crystal  system  theory  remark  result
non-crystalline InGaZnO$_4$ formed by cooling at 270 kelvin per picosecond  Ga atom (neighbours O at 1.84, 1.91 and 1.96 Å; H at 1.56 Å; nearest metal Zn at 3.02 Å; 1.56 Å from the defect) at interstitial H (charge -1; as H on metal; nearest metals Ga at 1.6 Å, Zn at 2.5 Å, Zn at 2.8 Å, Ga at 3.1 Å and Ga at 3.2 Å)  r²SCAN  such values missed their lab check; a learned potential made the glass; usually not the lowest form at this charge  C_Q (e²qQ/h) of ⁷¹Ga -29.3 MHz; EFG asymmetry parameter η 0.18
Ga$_2$O$_3$ in the amorphous state  Ga atom (bonded to 4 O at 1.82 to 1.87 Å) (the highest in coupling of 3 such), pristine, quenched model 2  HSE06 on r²SCAN geometries  such values missed their lab check; a learned potential made the glass  C_Q (e²qQ/h) of ⁷¹Ga 19.0 MHz